First-principles data

densified amorphous SiO2, reaction Si-O + H2 → Si-H + H-O of one molecule with one Si-O bond, at one 1.61 Å bond picked as typical, with the attacked Si bonded to 4 O, and the leaving O to 2 Si at an angle of 142° to the bond, in the product / r2SCAN+rVV10 (remark: the glass is a bond-switching model) / internuclear distance r between the attacked silicon and the leaving oxygen: 2.88 Å / distance of the molecule's attacking hydrogen atom from the attacked silicon atom: 1.45 Å / H···H distance (attacking atom of the molecule to transferred atom): 2.56 Å / distance between the leaving O and the transferred H: 0.97 Å
amorphous HfSiO4, reaction Si-O + H2S → Si-SH + H-O of one molecule with one Si-O bond, at one 1.63 Å bond picked for a low transition state, with the attacked Si bonded to 4 O, and the leaving O to 1 Si and 1 Hf at an angle of 121° to the bond, at the transition state / r2SCAN+rVV10 (remark: a learned potential made the glass; other bonds change too; the highest of 2 saddles) / internuclear distance r between the attacked silicon and the leaving oxygen: 2.53 Å / r(Si_attacked–S_molecule): 2.23 Å / distance between the S of the molecule and the transferred H: 2.93 Å / distance between the leaving O and the transferred H: 0.98 Å
amorphous MgSiO3 network, reaction Si-O + HBr → Si-Br + H-O of one molecule with one Si-O bond, single reactive Si–O bond (1.64 Å, chosen for low TS energy), attacked Si coordinated to 4 O, leaving O coordinated to 1 Si and 2 Mg, making 116° and 134° with the bond, in the post-reaction structure / r2SCAN+rVV10 (remark: a learned potential made the glass; other bonds change too) / internuclear distance r between the attacked silicon and the leaving oxygen: 2.91 Å / r(Si_attacked–Br_molecule): 2.29 Å / distance between the Br of the molecule and the transferred H: 2.28 Å / distance between the leaving O and the transferred H: 0.97 Å
amorphous Hf2Si2O5N2 network, reaction Si-O + H2 → Si-H + H-O of one molecule with one Si-O bond, at one 1.63 Å bond picked for a low product, with the attacked Si bonded to 1 O and 3 N, and the leaving O to 1 Si and 2 Hf at angles of 123° and 126° to the bond, in the product / r2SCAN+rVV10 (remark: a learned potential made the glass; other bonds change too) / internuclear distance r between the attacked silicon and the leaving oxygen: 3.27 Å / distance of the molecule's attacking hydrogen atom from the attacked silicon atom: 1.51 Å / H···H distance (attacking atom of the molecule to transferred atom): 2.88 Å / distance between the leaving O and the transferred H: 0.98 Å